r²SCAN predicts that zincblende GaN (F-43m) has a calculated bandgap of 1.9 eV. In experiments on it, the band gap is 3.24 eV (zincblende, 300 K, direct).
LDA gives YSc₄GaN₆ (yttrium scandium gallium nitride) (Cm) (remark: doubtful: it includes the strain energy of another functional's geometry) an enthalpy of formation of -1.9 eV/atom.
PBE gives Mn5Ga3Pb2 (Cmcm) an enthalpy of formation of 0.2 eV/atom.
PBEsol predicts that trirutile-type MgO₆Ta₂ (uniaxial strain ε = +1.2% along [001]) has a unit-cell parameter a of 4.712 Å, a lattice constant c of 9.291 Å, a volumetric mass density of 7.764 g/cm³, a nearest-neighbor distance averaged over all atoms of 1.996 Å, a minimum distance from Ta to its nearest neighbors of 1.981 Å and a largest Ta–ligand distance in the first coordination shell of 2.003 Å. In the lab, unstrained MgO6Ta2 (trirutile, P42/mnm) shows a = 4.713, c = 9.187 Å.
PBEsol predicts that fluorite-type Al₂Cu (Fm-3m) (at 10 GPa) has a minimum optical phonon frequency ω_min at the Γ point (imaginary modes negative) of 306.9 cm⁻¹.
PBEsol predicts that Ni3Pd3Al2 (R3m) (at 20 GPa) has a D(E) averaged from about 0.2 eV below to about 0.2 eV above E_F of 0.531 states/eV per atom.
r2SCAN+D3(BJ) gives GeBr4 (P21/c) (at 1 GPa) a largest Br–ligand distance in the first coordination shell of 2.278 Å and a volume change of -9.264 %.
GLLB-SC predicts that alpha-Al₂S₄Zn has a calculated bandgap of 4.0 eV. In the lab, it shows a band gap of 3.42 eV (spinel).
PBEsol predicts that ScMn₆Sn₃Si₃ (scandium manganese tin silicide) (P-6m2) ((0001) plane strained biaxially by -1.2%) has a strain component in the direction normal to (0001) of 0.802 %.
PET-OMat-S (machine-learned potential) gives Pb2CGe (P63mc) a Hill-averaged shear modulus G_H of 13.89 GPa, an isotropic Young's modulus in the Voigt–Reuss–Hill (VRH) scheme of 37.85 GPa, a C11 of 59.40 GPa, a C12 of 36.20 GPa, a C13 of 38.88 GPa and a C33 of 69.02 GPa.
HSE06@PBE gives InGaAlN₃ (indium gallium aluminum nitride) (P3m1) ((0001) plane strained biaxially by +2.25%) a calculated bandgap of 1.7 eV.
PBE gives the Hf-Ga compound Hf₅Ga₃ (P6₃/mcm) a D(E) averaged from about 0.4 eV below to about 0.4 eV above E_F of 0.697 states/eV per atom.